{"formula": "CrVO3", "sg": "R32, rhombohedral", "xc": "r2SCAN+U", "density ρ [g/cc]": 5.04, "ΔE vs. competing phases [meV per atom]": 12}
{"formula": "SrReRhSi2", "sg": "P4/nmm, tetragonal", "xc": "r2SCAN", "density ρ [g/cc]": 7.92, "cohesive energy Ec [eV atom⁻¹]": 5.43, "total DOS at the Fermi energy [per eV per atom]": 0.626}
{"formula": "MnO(OH)", "sg": "Pna21, orthorhombic", "xc": "r2SCAN+rVV10", "density ρ [g/cc]": 4.50, "ΔE vs. competing phases [meV per atom]": 36, "cohesive energy Ec [eV atom⁻¹]": 4.59, "experiment": "MnO(OH) (monoclinic, P21/c): density 4.3 g/cm³ (298 K)"}
{"formula": "Li2AuBr3", "sg": "R-3m, rhombohedral", "xc": "r2SCAN+rVV10", "density ρ [g/cc]": 5.33, "ΔE vs. competing phases [meV per atom]": 57, "cohesive energy Ec [eV atom⁻¹]": 3.06}